r2SCAN with spin–orbit coupling + Boltzmann transport gives Be1 Pd3 (No. 63) (remark: the same calculation in r2SCAN missed its lab check) a ρ_ph along the a axis at 373 K of 4.98 micro-ohm cm, a ρ_ph along the b axis at 373 K of 7.67 micro-ohm cm, an electrical resistivity due to phonon scattering at 373 K, current along c of 10.4 micro-ohm cm and a directionally averaged electron-phonon resistivity at 373 K of 7.02 micro-ohm cm.